{"formula": "orthorhombic La2Au", "sg": "Pnma", "case": "(210)-oriented surface", "xc": "PBEsol", "work function [eV]": 3.02}
{"formula": "CaHg3Cd3O6(OH)Cl", "sg": "C2/m", "xc": "HSE06", "theoretical Eg^dir [eV]": 1.99}